DFT results

LDA on r2SCAN+rVV10 geometries predicts that a free-standing Hf0.5Zr0.5O2 slab (parent phase: polar orthorhombic Pca21, orientation: (001), cation layers: 6) (polar axis c, Hf and Zr in alternate planes, 1×2 cell, with 2 × (OH⁻ added on the positive face and H⁺ added on the negative face), doped with 2 N for O and 1 O vacancy per 53 Å² cell, dopants in the outermost cation layer at the polarization's positive face) (remark: the same calculation in r2SCAN+rVV10 missed its lab check; includes a lasting rearrangement of the host; includes the doped film's leaving its phase with the dopants in the middle) has an E_seg relative to the film center (negative favors segregation) of -0.333 eV per N.

r2SCAN-D4/SMD//B3LYP-D4 predicts that the wet-etch step in which HF in water breaks the Al-O bond of the Al2O3 cluster model AlF2(H2O)-OAl(OH)2(H2O) (3 additional explicit H₂O, etchant at 1 mol L⁻¹, path starting with binding of the new group at the metal center) (remark: this method missed its lab check; includes the metal's uptake of water; the metal may hold too few waters; forms with a further bridge, which can be much lower, were left out) has a G(reactant complex) − G(separated reactants) at 25 °C of -25.6 kJ/mol, a ΔG‡(TS1) vs. separated reactants (Al–F formation + H transfer, 25 °C) of -10.1 kJ/mol, a Gibbs free energy of the intermediate (bond intact, new non-water ligand on the metal) relative to the separated reactants at 25 °C of -45.6 kJ/mol, a ΔG‡(TS2) with respect to the separated reactants for Al–O bond scission at 25 °C of -19.0 kJ/mol and a ΔGPC relative to isolated reactants (T = 25 °C) of -43.3 kJ/mol.

r²SCAN predicts that an interstitial In atom in organosilicate glass (SiCOH) with CH3:Si = 1:1 (energetically preferred site of each cell, arithmetic mean over cells) (remark: not checked against measurements; the glass is a bond-switching model; inside a band) has an E(+/2+) - E_VBM of -0.65 eV.

r2SCAN+rVV10 gives an N atom (bonded to H and 2 C, and to Al of the surface) of intact adsorbed HNMe2 on bare NiAl(110) (coverage 1.08 per nm²) a d(N–H) of 1.02 Å, a d(N–C) of 1.48 Å, a N–Al bond length to the surface of 2.11 Å and a height above the topmost non-hydrogen atom of the adsorbate-free surface of 2.4 Å.